Simulation summary

formula, space group, case, functional, remark, result
MgPbBi2, #123, (001) plane strained biaxially by +2.4%, LDA, doubtful, avg. Fermi velocity vF 9.017 10⁵ m/s; strain energy per atom 5.406 meV per atom
BAlSbAs, #8, -, PET-MAD-S 1.6 (machine-learned potential), -, bulk modulus B 73 GPa